Computed values

Task: estimate the DFT (PBEsol) result for RbSrFe$_4$As$_4$ (space group C2/m) (remark: doubtful).
Answer: lattice parameter a 13.47 Å

Task: estimate the DFT (PBEsol) result for Mg2SnGeO4 (space group Cm).
Answer: lattice parameter a 4.356 Å, lattice constant b 4.284 Å, lattice constant c 10.95 Å, mass per unit volume 4.941 g/cm^3, mean nearest-neighbour distance 2.046 Å and β (conventional cell) 91.27 °